Calculated properties

Co3 W1(20-23) in P-6m2, #187 / DFT-r2SCAN / specific surface energy: 2.2 J m⁻²
Al4 As2 Se3 in Cc, #9 / r2SCAN+rVV10 / computed lowest direct bandgap: 1.93 eV
Sn5 Te4 in P-43m, #215 / r2SCAN+rVV10 / ΔH$_f$: -0.1 eV atom⁻¹
double perovskite Sr$_2$YSbO$_6$ / DFT-r2SCAN / ΔH$_f$: -2.9 eV atom⁻¹